When CH3CH2CH2CH(ads) → CH3CH2CH2C(ads) + H(ads) on NiSi(010) (Ni/Si termination, b < a < c) is calculated with harmonic transition-state theory on optB88-vdW//rev-vdW-DF2 (remark: the same calculation in rev-vdW-DF2 missed its lab check on barriers), the log10(k_f/s⁻¹) at 200 °C is 4.5, the log10(k_f/s⁻¹) at 300 °C is 6.0, the log10(k_f/s⁻¹) at 400 °C is 7.1 and the base-10 logarithm of the per-site reverse rate constant in s⁻¹ at 300 °C and unit coverages is 7.1.
When the reaction H2* → 2 H* on Ru(0001) precovered with 1.3 dmpd per nm² (1.59 nm² cell, dmpd: 2,4-dimethylpentadienyl) is calculated with harmonic transition-state theory on optB88-vdW//rev-vdW-DF2 (remark: the same calculation in rev-vdW-DF2 missed its lab check on clean surfaces' barriers), the log10(k_f/s⁻¹) at 200 °C is 11.5, the log10(k_f/s⁻¹) at 300 °C is 11.8, the log10(k_f/s⁻¹) at 400 °C is 12.0, the base-10 logarithm of the per-site reverse rate constant in s⁻¹ at 300 °C and unit coverages is 7.7 and the decadic logarithm of the reactive sticking coefficient at 300 °C in the absence of blocking by the layer is 0.0.